DFT (LDA) gives K2SnHfSe4 (space group P2/m) (+3.38% shear strain between [100] and [010]) a calculated band gap of 0.00 eV.
rev-vdW-DF2 gives As2SSe2 (space group C2/m) a calculated band gap of 0.38 eV. Experimentally, As2SSe2 (amorphous) has an optical gap of 1.62 eV (298 K, photon energy where absorption coefficient is about 8 cm-1, optical transmission).